DFT results

## Ni₃Ag₆In₂ (space group #12)
PBEsol results
average distance d_avg from In to the 12 nearest atoms: 2.813 Å

## β-PdCu, Re_Pd, substitution level 1/16
r²SCAN results
remark: doubtful
D(E) averaged from about 0.4 eV below to about 0.4 eV above EF: 0.692 states/eV per atom

## NiTl₂PbO₆ (space group #5), Va_Tl×, 30-atom host supercell, chemical potentials taken from the elemental phases
SOGGA11 results
remark: doubtful: it includes the strain energy of another functional's geometry
energy of formation: 2.60 eV

## BaCaZn, (100) film, about 14 Å thick (on the ordered crystal's own axes), with Mg for the outermost Ca
PBEsol results
D(E) averaged from about 0.2 eV below to about 0.2 eV above EF: 1.002 states/eV per atom